Calculated properties

| crystal | space group | method | shortest N–H bond length [Å] | shortest C–H bond length [Å] | shortest C–O bond length [Å] | shortest C–N bond length [Å] | shortest Zn–O bond length [Å] |
|---|---|---|---|---|---|---|---|
| C14H14N4O4Zn | Cc | r2SCAN+rVV10 | 1.03 | 1.08 | 1.23 | 1.34 | 1.96 |